Simulation summary

When Hf2N2Te in P63/mmc is calculated with r2SCAN+rVV10 (remark: doubtful: it includes the strain energy of another functional's geometry), the formation energy is -1.8 eV/atom. We ran r²SCAN on the mercury zinc sulfide HgZn5S6 in P3m1 and found that its formation energy is -0.8 eV/atom. When the rhodium aluminum gallium silicide Rh4AlGaSi4 in C2/m is calculated with BLYP (remark: doubtful: it includes the strain energy of another functional's geometry), the formation energy is -0.4 eV/atom. We ran RPA@r2SCAN on Ca2BiSbO6 in R-3 and found that its formation energy is -2.2 eV/atom. When the barium yttrium palladium oxide Ba2YPdO6 in Fm-3m is calculated with HSE (remark: doubtful: it includes the strain energy of another functional's geometry), the formation energy is -2.1 eV/atom. We ran PET-OMAD-S (machine-learned potential) on Pt5Cd intermetallic in Cmmm and found that its formation energy is -0.1 eV/atom. When HfMnPdRh in F-43m is calculated with PET-OMat-S (machine-learned potential), the formation energy is -0.5 eV/atom. When TiCu3Zn4 in P4/mmm is calculated with SevenNet-l3i5 (machine-learned potential) (remark: doubtful: it relaxed to a cell whose proportions differ from the given one's by over 8%), the formation energy is -0.1 eV/atom. When IrPS in P213 is calculated with r2SCAN-L, the formation energy is -0.8 eV/atom. When the palladium boride PdB4 in R-3m is calculated with MACE-MPA-0 (machine-learned potential), the formation energy is 0.1 eV/atom. We ran optB86b-vdW on AgRhPt2Al4 in P4mm (remark: doubtful: it includes the strain energy of another functional's geometry) and found that its formation energy is -0.7 eV/atom. When CGe2Si2 in R3m is calculated with r2SCAN-L (remark: doubtful: it includes the strain energy of another functional's geometry), the formation energy is 0.4 eV/atom. We ran HSE on TiMo3 in Cmcm (remark: doubtful: it includes the strain energy of another functional's geometry) and found that its formation energy is -0.1 eV/atom. When NbMo2Al9 intermetallic in Fmmm is calculated with PET-OMAD-S (machine-learned potential), the formation energy is -0.3 eV/atom. When ZnCd3Te3S in Cm is calculated with r²SCAN, the formation energy is -0.6 eV/atom. We ran AM05 on Na2TlPBr6 in R-3 and found that its formation energy is -0.9 eV/atom. When K4IBrCl2F4 in Amm2 is calculated with SevenNet-0 (machine-learned potential), the formation energy is -1.9 eV/atom. We ran GGA-PBEsol on Ta2W2Ru intermetallic in C2/m and found that its formation energy is -0.1 eV/atom. When Hf6NiGa2 in P-62m is calculated with PET-OMat-S (machine-learned potential), the formation energy is -0.4 eV/atom. We ran MACE-MPA-0 (machine-learned potential) on KNaTiWN4 in I-4 and found that its formation energy is -0.8 eV/atom. When CoCu4In intermetallic in F-43m is calculated with PET-OMat-S (machine-learned potential) (remark: not the ground state), the formation energy is 0.2 eV/atom. When Hf3NbC4 in P4/mmm is calculated with HSE, the formation energy is -1.0 eV/atom. When ZnN6 (phase not stated) is measured, the formation enthalpy is 52 kcal/mol (298.15 K). When ZnN6 in C2 is calculated with r2SCAN+D3(BJ)-ATM (remark: doubtful: it includes the strain energy of another functional's geometry), the formation energy is 0.4 eV/atom. When the rubidium lanthanum bismuth sulfide Rb2LaBiS4 in P2/m is calculated with LDA, the formation energy is -1.4 eV/atom. We ran HSE on the magnesium scandium silicide MgScSi2 in P4/mmm and found that its formation energy is -0.3 eV/atom. When AlB5P5As in Pm is calculated with HSE, the formation energy is -0.3 eV/atom. When H2AlI5 in P1 is calculated with PET-OMat-S+D3(BJ) (machine-learned potential), the formation energy is -0.6 eV/atom. When the zirconium ruthenium germanide ZrRu2Ge in P4/mmm is calculated with PET-OMAD-S (machine-learned potential), the formation energy is -0.6 eV/atom. We ran LDA on In3P2As in P-3m1 (remark: doubtful: it includes the strain energy of another functional's geometry) and found that its formation energy is 0.0 eV/atom. We ran GGA-PBEsol on SrCaMgGa intermetallic in F-43m and found that its formation energy is -0.2 eV/atom. When Sr4N2HBr in R-3m is calculated with MS1, the formation energy is -1.0 eV/atom. We ran r²SCAN on HIrSSe in R3m and found that its formation energy is -0.3 eV/atom.